Formula & Space group & Case & Method & Remark & Result \\
\hline
Rh (rhodium) & Fm$\bar{3}$m & N hopping between interstitial positions & r2SCAN+rVV10 + harmonic transition-state theory on rescaled r2SCAN geometries and vibrations & the same calculation in r2SCAN missed its lab check on diffusivities & log10 of the diffusion coefficient in m²/s at 100 °C -23.7; log10 of the diffusion coefficient in m²/s at 400 °C -15.9; log10 of the diffusion coefficient in m²/s at 800 °C -12.3; activation energy for diffusion from the Arrhenius slope at 400 °C 1.28 eV; log₁₀ of the diffusivity prefactor in m²/s at 400 °C -6.3 \\
an extra O atom in amorphous W36Si14N50 & - & mean over cells, no tunneling & RPBE + harmonic transition-state theory on rescaled r2SCAN geometries and vibrations & not checked against measurements; for H in metallic glasses such barriers are mostly above the measured ones; a learned potential made the glass; may be off by several orders of magnitude & log10 of the diffusion coefficient in m²/s at 25 °C -63.3; log10 of the diffusion coefficient in m²/s at 100 °C -51.8; log10 of the diffusion coefficient in m²/s at 400 °C -31.6 \\